amorphous InGaZnO4 of low density (5.24 g/cm³), In atom (bonded to 5 O; to 6 O without the defect; 2.97 Å from the defect) at interstitial H (charge +1; as a hydroxyl; nearest metals In at 2.8 Å, Zn at 2.9 Å, In at 3.0 Å, Zn at 3.0 Å and In at 3.1 Å); LAK on r2SCAN geometries (remark: such values missed their lab check, which had only other elements; a learned potential made the glass; includes a lasting rearrangement of the glass); indium-115 quadrupolar coupling C_Q 269 MHz
amorphous In-Zn-O with In:Zn = 2:1, In atom (with a share of the trapped electrons; neighbours O at 2.21, 2.21, 2.26, 2.30 and 2.37 Å; nearest metal In at 3.22 Å; 1.79 Å from the defect) at an O vacancy (charge 0; the missing O was bonded to 3 In; nearest metals In at 1.7 Å, In at 1.8 Å, In at 2.8 Å, In at 3.3 Å and In at 3.7 Å); LAK on r2SCAN geometries (remark: such values missed their lab check, which had only other elements; a learned potential made the glass); indium-115 quadrupolar coupling C_Q 140 MHz; asymmetry η_Q of the quadrupole coupling tensor 0.60
amorphous 4:2:3 indium-gallium-zinc oxide, In atom (bonded to 5 O at 2.05 to 2.25 Å) (the lower in coupling of 2 such), defect-free, quenched sample 6; HSE06 on r2SCAN geometries (remark: such values missed their lab check, which had only other elements; a learned potential made the glass); indium-115 quadrupolar coupling C_Q 147 MHz
amorphous 4:1:1 indium-gallium-zinc oxide, In atom (bonded to 6 O at 2.08 to 2.37 Å), defect-free, quenched sample 2; HSE06 on r2SCAN geometries (remark: such values missed their lab check, which had only other elements; a learned potential made the glass; the sign means little, as η is near 1); indium-115 quadrupolar coupling C_Q 253 MHz
amorphous 1:1:2 indium-gallium-zinc oxide, In atom (bonded to 6 O at 2.11 to 2.32 Å), defect-free, quenched sample 4; HSE06 on r2SCAN geometries (remark: such values missed their lab check, which had only other elements; a learned potential made the glass); indium-115 quadrupolar coupling C_Q 176 MHz
amorphous-phase In2O3, In atom (bonded to 6 O; 3.21 Å from the defect) at interstitial H (charge +1; as a hydroxyl; nearest metals In at 2.5 Å, In at 2.5 Å, In at 2.7 Å, In at 2.8 Å and In at 2.9 Å); HSE06 on r2SCAN geometries (remark: such values missed their lab check, which had only other elements; a learned potential made the glass; the sign means little, as η is near 1); indium-115 quadrupolar coupling C_Q -124 MHz
amorphous 2:1:2 indium-gallium-zinc oxide, In atom (bonded to 6 O at 2.08 to 2.50 Å), defect-free, quenched sample 3; HSE06 on r2SCAN geometries (remark: such values missed their lab check, which had only other elements; a learned potential made the glass); indium-115 quadrupolar coupling C_Q 222 MHz
amorphous 3:1:1 indium-gallium-zinc oxide, In atom (bonded to 5 O at 2.12 to 2.17 Å), defect-free, quenched sample 3; r²SCAN (remark: such values missed their lab check, which had only other elements; a learned potential made the glass); indium-115 quadrupolar coupling C_Q 224 MHz; asymmetry η_Q of the quadrupole coupling tensor 0.37